Calculated properties

At the PET-OMat-S (machine-learned potential) level, the Ti-Rh-Al compound TiRh₂Al₃ (P4/mmm) (-0.75% biaxial strain in the (001) plane) shows a lowest optical phonon frequency at Γ (imaginary shown as negative) of 110.1 1/cm. At the PET-OMAD-S (machine-learned potential) level, CuInGeTe₃Se (P1) (remark: without LO-TO splitting) shows a highest Γ-point phonon frequency of 231 1/cm. According to SCAN, CuCNTe (R3m) has a calculated band gap of 1.52 eV. At the DFT-PBEsol level, CuSn₂GaO₄ (copper tin gallium oxide) (C2/m) (+3% uniaxial strain along [001], other dimensions held) shows a lowest optical phonon frequency at Γ (imaginary shown as negative) of 66.98 1/cm.